HSE06-D3(BJ)//r2SCAN+rVV10 run on non-crystalline Si3N4 with 4.3 surface NH2 and 4.3 surface NH per square nanometer, tris(acetylacetonato)ruthenium adsorbed on a full inhibitor layer of acetic acid (bound by AcOH + NH2* → C2H3O2* + NH3; 4.3 per nm²), less one molecule per cell,, lateral cell area: 1.16 nm² (remark: not checked against measurements; one patch of a glass that a learned potential made; the slab has a lower form) finished: molecular adsorption energy (negative if bound) = -1.22 eV
optB88-vdW//r2SCAN+rVV10 run on amorphous Al2O3 surface with an OH density of 7.2 nm⁻², Mo(CO)6 adsorbed on a full inhibitor layer of (dimethylamino)dimethyl(octyl)silane (bound by SiMe2(nOct)(NMe2) + H* → SiC10H23* + C2H7N; 2.7 per nm²), less one molecule per cell,, lateral cell area: 1.11 nm² (remark: not checked against measurements; one patch of a glass that a learned potential made; the slab has a lower form) finished: molecular adsorption energy (negative if bound) = -0.75 eV
HSE06-D3(BJ)//r2SCAN+rVV10 run on amorphous SiO2 surface with an OH density of 4.1 nm⁻², MoO2Cl2 adsorbed on a full inhibitor layer of 1,2,4-triazole (bound by triazole + OH* → C2H2N3* + H2O; 3.4 per nm²), lateral cell area: 1.45 nm² (remark: not checked against measurements; one patch of a glass that a learned potential made; the slab has a lower form) finished: molecular adsorption energy (negative if bound) = -1.15 eV
r2SCAN+rVV10 run on bare W(110), MoCl5 adsorbed on a full inhibitor layer of butylamine (bound by BuNH2 → C4H10N* + ½ H2; 6.1 per nm²), 1.48 nm² cell (remark: not checked against measurements; the adsorbed precursor is ionized, so this holds only at about one per cell) finished: molecular adsorption energy (negative if bound) = -1.61 eV
RPBE//r2SCAN+rVV10 run on TiN(111) covered by a complete O layer continuing the N sublattice, with H on one third of the O atoms, acetic acid adsorbed, lateral cell area: 0.93 nm² (remark: not checked against measurements) finished: molecular adsorption energy (negative if bound) = -0.29 eV
rev-vdW-DF2//r2SCAN+rVV10 run on bare Ru(0001) surface, (cyclopentadienyl)tris(dimethylamido)hafnium adsorbed on a full inhibitor layer of butanoic acid (bound by nPrCOOH → C4H7O2* + ½ H2; 6.3 per nm²), lateral cell area: 1.57 nm² (remark: not checked against measurements) finished: molecular adsorption energy (negative if bound) = -0.53 eV